- Nb₂Ru₃Sn₂ [R3m, No. 160]: WC (remark: doubtful: it includes the strain energy of another functional's geometry) heat of formation -0.28 eV per atom
- Mg₂ZnGeO₄ [C2/m, No. 12]: mBEEF heat of formation -1.93 eV per atom
- NbPtS2Se2 [Pm], at 2 GPa: DFT (LDA) near-Fermi-level density of states (DOS, window half-width ≈ 0.2 eV) 0.501 states/eV per atom
- In₄BiS₃ [I4/mmm, No. 139]: DFT-PBEsol atomic volume 24.0 Å^3/atom